{"formula": "an isolated pair of neutral As and Zr atoms", "case": "lowest electronic state found, spin-unrestricted", "xc": "scalar-relativistic Hartree-Fock", "remark": "unlike r2SCAN's", "number of unpaired electrons (n_α − n_β) at r = 1 Å": 3}
{"formula": "an isolated pair of neutral Sb and W atoms", "case": "lowest electronic state found, spin-unrestricted", "xc": "scalar-relativistic r2SCAN", "number of unpaired electrons (n_α − n_β) at r = 0.5 Å": 3, "number of unpaired electrons (n_α − n_β) at r = 0.6 Å": 1, "number of unpaired electrons (n_α − n_β) at r = 0.7 Å": 1, "number of unpaired electrons (n_α − n_β) at r = 0.8 Å": 1, "number of unpaired electrons (n_α − n_β) at r = 0.9 Å": 1, "number of unpaired electrons (n_α − n_β) at r = 1 Å": 1}